Simulation summary

Compound, Method, Remark, Result
SiH2CH3* decomposition to SiHCH3* + H* on the Si termination of C49-TiSi2(021) in the a < c < b cell setting, optB88-vdW//rev-vdW-DF2, the same calculation in rev-vdW-DF2 missed its lab check, activation energy from the adsorbed reactant 0.47 eV
H abstraction from adsorbed cyclo[C(CH2CH3)(SiH3)CHCHCHCH] giving adsorbed cyclo[C(CH2CH3)(SiH2)CHCHCHCH] and adsorbed H on Ni-terminated δ-Ni2Si(100) (b < a < c setting), RPBE//rev-vdW-DF2, it probably has a faster way to split, activation energy from the adsorbed reactant 0.02 eV; transition-state energy referenced to the vapour-phase reactant -1.42 eV
the reaction Mo(cyclo[CCHCHCHCH])CpCl2* → MoCpCl2* + cyclo[CCHCHCHCH]* on Mo(110), r2SCAN+rVV10//rev-vdW-DF2, the same calculation in rev-vdW-DF2 missed its lab check, activation energy from the adsorbed reactant 1.01 eV
"O atom transfer from adsorbed MoOCl to the Si-terminated (112) surface of tetragonal MoSi2, leaving MoCl*", rev-vdW-DF2, this method missed its lab check, activation energy from the adsorbed reactant 1.03 eV
H-elimination step cyclo[CH(O)CH2CHCHCHCH]* → cyclo[CCHCH2CH(O)CHCH]* + H* on an Ru(10-15) slab, r2SCAN+rVV10//rev-vdW-DF2, the same calculation in rev-vdW-DF2 missed its lab check, activation energy from the adsorbed reactant 0.84 eV
splitting of surface-bound BN into adsorbed boron and nitrogen atoms on Ir(111), optB88-vdW//rev-vdW-DF2, the same calculation in rev-vdW-DF2 missed its lab check, activation energy from the adsorbed reactant 1.06 eV
the reaction Rh(C2H4)2* → Rh(C2H4)* + C2H4* on Rh(211), optB88-vdW//rev-vdW-DF2, "the same calculation in rev-vdW-DF2 missed its lab check; a pose with a barely broken bond is lower; the barrier may be too low, as DFT didn't follow the whole path; an earlier saddle may be higher", activation energy from the adsorbed reactant 0.49 eV
reaction AlH2(Cp)* → AlH2* + (Cp)* on Al-terminated θ-CuAl2(001), RPBE//rev-vdW-DF2, -, activation energy from the adsorbed reactant 0.58 eV; transition-state energy referenced to the vapour-phase reactant -0.53 eV